First-principles data

| Formula | System | Functional | Remark | Result |
|---|---|---|---|---|
| amorphous SiO2 with 4.1 OH per nm² | reaction O-[C3H9Si]* + RuCp2 → O-Ru(C5H5)* + [C3H9Si]C5H5 (RuCp2 = bis(cyclopentadienyl)ruthenium) at a full inhibitor layer of (dimethylamino)trimethylsilane (bound by SiMe3(NMe2) + H* → SiC3H9* + C2H7N; 2.8 per nm²), less one molecule per cell,, 1.45 nm² cell | rev-vdW-DF2//r2SCAN+rVV10 | not checked against measurements; one patch of a glass that a learned potential made; the slab has a lower form | reaction energy from the separated reactants to the adsorbed products 2.18 eV; ΔE, separated reactants → separated products 3.16 eV |
| bare AlN(10-10) surface | neutral In atom on Al's site, 1.23 nm² supercell | rev-vdW-DF2//r2SCAN+rVV10 | r2SCAN+rVV10 missed its lab check | ΔE_seg(L6→L1, the top layer), negative for favourable segregation -0.81 eV; segregation energy from the sixth atomic layer to the second atomic layer, negative if favourable 0.04 eV; subsurface segregation energy from layer 6 to layer 3, negative if favored -0.18 eV; energy of the atom in the fourth layer relative to the sixth layer -0.02 eV |
| Al(CH3CH(CH2)CH3)Cl2 adsorbate on Al3Ta(110) with Al termination | - | detailed balance with unit sticking on optB88-vdW//rev-vdW-DF2 | the same calculation in rev-vdW-DF2 missed its lab check on binding energies | log₁₀ of the desorption rate coefficient in s⁻¹ at 200 °C -4.4; log₁₀ of the desorption rate coefficient in s⁻¹ at 300 °C -0.5; log₁₀ of the desorption rate coefficient in s⁻¹ at 400 °C 2.2 |
| a Si dangling bond (backed by three O) with As in place of the Si near the interface of SiO2 on the polar faces of 4H-SiC | 4.6 Å into the amorphous SiO2 from interface 1, the Si face, (0001), of 4H-SiC against SiO2 | HISS | one site in one model; not checked against measurements | passivation reaction energy (negative if exothermic) exchanging atoms with grey As and Si (Fermi level at mid-gap of 4H-SiC) 2.20 eV |
| atomic F/NiO(100), clean surface | at an adsorbate coverage of 0.73 per square nanometre | RPBE-D3//r2SCAN+rVV10 | not checked against measurements; the gap nearly closes, so it's sensitive to the cell and method; no Hubbard U | adsorbate binding energy Eb (more negative = stronger binding) -3.26 eV; adsorption energy referenced to half a gas-phase F2 molecule -2.28 eV |
| the reaction CF2C(O)O* → CFC(O)O* + F* on Cu(111) | - | harmonic transition-state theory on r2SCAN+rVV10//rev-vdW-DF2 | the same calculation in rev-vdW-DF2 missed its lab check on barriers | log10(k1/s⁻¹), forward step, T = 200 °C 6.5; log10(k1/s⁻¹), forward step, T = 300 °C 7.7; log10(k1/s⁻¹), forward step, T = 400 °C 8.6; log10 of the reverse rate constant in s⁻¹ at 300 °C, per site at unit coverages 6.7 |
| Sb + Os system (two neutral atoms in free space) | lowest-energy state found, with respect to the isolated atoms | scalar-relativistic PBE0 | not checked against measurements | energy relative to the separated atoms at R = 0.9 Å 479.0 eV; energy relative to the separated atoms at R = 1 Å 303.7 eV |
| non-crystalline In-Zn oxide of metal composition In:Zn = 5:1 | O atom (neighbours Zn at 1.88 Å (which has 4 O), Zn at 1.90 Å (4 O), In at 2.04 Å (3 O); 3.71 Å from the defect) at an O vacancy (charge +1; the missing O was bonded to 1 In and 2 Zn; nearest metals In at 1.7 Å, Zn at 2.1 Å, Zn at 2.7 Å, In at 3.6 Å and In at 3.6 Å) | HSE06 on r2SCAN geometries | a learned potential made the glass; this form is never the stable one in HSE06 | Ns↑ − Ns↓ in the atom's PAW sphere 0.003 electrons; p-orbital spin population in the atom's PAW sphere 0.051 electrons |
| 3C-silicon carbide | Pt_Si defect | DD-RSH-CAM | - | emission FWHM at 300 K for hole capture in charge state 0 0.38 eV |
| Zr-substituted beta-Ga2O3 (C2/m, Ga-site fraction 1.67%, dopant concentration 6.3×10²⁰ cm⁻³) | uncharged dopants in a regular array, each next to 6 oxygen atoms, r2SCAN lattice as before doping, SOC ignored | TASK on r2SCAN geometries | not checked against measurements | doped-to-undoped band velocity ratio at the Fermi surface, corrected for supercell band folding 0.99; unfolded spectral weight at the Fermi level 98 %; fraction of the band's weight on zirconium at the Fermi surface 0.6 %; host band weight on the substitution site before doping (at the Fermi surface) 0.9 % |
| hydrogenated amorphous silicon carbonitride (SiCN:H) with 39% H (modelled as Si36N22C28H54) | reaction Si-CH3 + CH3OH → Si-OCH3 + CH4 of one molecule with one Si-CH3 bond, at one 1.86 Å bond picked as typical, with the attacked Si bonded to 3 N and 1 C, and the leaving C to 3 H and 1 Si at angles of 109°, 112° and 113° to the bond, at the transition state | r2SCAN+rVV10 | the glass is a bond-switching model | q_Bader(attacked Si) 3.04 e; q_Bader(leaving C) -0.59 e; Bader charge q of the O from the incoming molecule -1.28 e; transferred-H Bader charge 0.48 e |
| ClF3 adsorbed on Si0.5Ge0.5(100), with OH on each dimer's Si and H on its Ge, on alternate sides of the row | coverage 0.82 per nm², intact | r2SCAN+rVV10 | one random arrangement of the alloy; at best metastable, as a reacted form is lower in r2SCAN+rVV10 | min. d(Cl–H), adsorbate Cl to surface H 1.61 Å; shortest H···F hydrogen-bond distance (surface O-H donor) 1.71 Å; largest change in Cl-F bond length on adsorption 0.172 Å |
| vacancy-compensated Y-doped Pca2₁ Hf0.5Zr0.5O2, Y on 6.25% of cation sites and vacancies on 1.56% of O sites | film constrained in plane to the (001) net of the polar phase, biaxially strained by -2%, own lowest-energy orientation, alloy modeled by one Hf15Zr15Y2O63 SQS | r2SCAN+rVV10 | - | cell volume per cation 33.75 Å3; mean in-plane stress (tensile positive) -1.2 GPa |
| amorphous indium gallium zinc oxide with an atomic ratio of In:Ga:Zn = 3:1:1 | O atom (bonded to 1 In, 1 Ga and 1 Zn at 1.84 to 2.20 Å), quenched structure 3, no defects | HSE06 on r2SCAN geometries | such values missed their lab check; a learned potential made the glass | ¹⁷O quadrupole coupling C_Q (eQV_zz/h) -3.28 MHz |
| anatase TiO2 supercell of 8 formula units with 4 Sc and 4 Sb substituting for Ti | most stable of the configurations tested, unstressed | LDA | the same calculation in r2SCAN+rVV10 missed its lab check; these methods wrongly put other TiO2 phases below rutile | ΔE_tot w.r.t. the rutile-type phase 146.9 meV per formula unit |
| vacant O site near the interface of the HfO2/SiO2 stack on the (001) face of Si | amorphous HfO2 side of the first SiO2/HfO2 boundary, interface 2, depth 1.6 Å, site coordinated to 3 Hf | TASK | one site in one model; one charge is only metastable; the glass itself may hold the carrier; the defect moves or rebonds away from this site; the same calculation in HSE06 missed its lab check | E(+1/0) − EV, with EV of Si 1.31 eV; E(0/-1) − EV, with EV of Si 1.47 eV |